Calculated properties

PtCo4Fe3 (Cmmm)
functional: DFT (PBEsol)
N(E) within ~0.2 eV of EF: 0.642 states/eV per atom
spin polarisation in the vicinity of the Fermi level: -44.80 %
largest on-site spin moment: 2.745 μ_B

CrWO6 (P4/mmm)
functional: WC
calculated electronic band gap: 0.0 eV